DFT results

| compound | system | theory | remark | result |
|---|---|---|---|---|
| non-crystalline Al₂O₃ carrying 7.2 OH per nm² of surface | surface Al atom (bonded to 5 O, and to N of the adsorbate; 1.9 Å below the adsorbate-free surface's top heavy atom) beside intact adsorbed MeNH2, adsorbed at an areal density of 0.90/nm² | r2SCAN ΔSCF on r2SCAN+rVV10 geometries | one small patch, and a learned potential made the glass; the surface is metastable, as it has a lower form; its calibration, in a metal, may not carry over | Al 2p3/2 binding energy (referenced to the vacuum level of the adsorbate-free surface, calibrated to one measured line) 79.74 eV |
| the gas-phase dissociative electron attachment e⁻ + Mo(NtBu)2(NH2)2 → Mo(NtBu)2(NH2) + NH2⁻ | - | ωB97M-V//ωB97X-D3(BJ) | not checked against measurements | 0 K thermochemical limit for the reaction 2.88 eV |
| gaseous GeHMe2 | name: hydridodimethylgermanium | ωB97X-D3(BJ) | - | distance between the central Ge atom and a coordinating H atom 1.550 Å; distance between the central Ge atom and a coordinating C atom 1.963 Å; ∠C–Ge–C 110 degrees; C–Ge–H angle 110 degrees |
| strontium- and tin-codoped wurtzite GaN, with 25% and 25% of cation sites occupied, respectively | fully relaxed, single Ga₂₄Sr₁₂Sn₁₂N₄₈ SQS | r2SCAN+rVV10 | the same calculation in HSE06 missed its lab check | calculated VBM–CBM gap (counting any defect levels) 0.04 eV |
| hydrogenated amorphous SiCN with 39 atomic percent hydrogen (simulated as Si₃₆N₂₂C₂₈H₅₄) | one HF molecule, at the saddle point for passage through one cell's bottleneck, whose centre lies 2.38 Å from the closest atom of the undistorted glass network, closest approach 1.96 Å between H and H | r2SCAN+rVV10 | the glass is a bond-switching model; for the intact gas, which may also react with the glass; the barrier is only a lower bound for its path; the top is approximate, as no saddle converged | overall charge on the molecule by Bader partitioning -0.03 e; intramolecular bond distance 0.936 Å; largest atomic displacement u_max (glass atoms only) 0.19 Å; E_strain (glass) 0.02 eV |
| gaseous Ta(SiMe3)F4⁻ | doublet, anion of: tetrafluoro(trimethylsilyl)tantalum | ωB97X-D3(BJ) | - | net Hirshfeld charge on the Ta atom 0.50 e; Hirshfeld charge on the trimethylsilyl ligand -0.26 e; minimum Hirshfeld charge on a single F atom -0.32 e; highest q_Hirshfeld among the F atoms -0.31 e; Hirshfeld spin density on Ta 0.76; Hirshfeld spin population on the trimethylsilyl ligand 0.10 |
| H on O's site in a stack of monoclinic HfO2(010) between Mo(110) electrodes | 1.8 Å from the electrode's outer plane at interface 1, at a site bonded to 2 Hf + 2 Mo, 9.4×10¹³ per cm² | HSE06 | one site in one model; the defect moves or rebonds away from this site; only its sign was checked against measurements | electron barrier shift (positive for an increase in effective work function) 0.02 eV |
| the reaction SiH2SiH2* → 2 SiH2* on Ni-terminated δ-Ni2Si(100) (axes b < a < c) | - | optB88-vdW//rev-vdW-DF2 | not checked against measurements | reaction energy at infinite separation of the adsorbed species 0.18 eV |